Computed values

## the Σ3 (55-1)/(117)[1-10] asymmetric tilt grain boundary in bcc Mo
DFT (PBEsol) results
remark: not checked against measurements
work of separation: 5.29 J m-2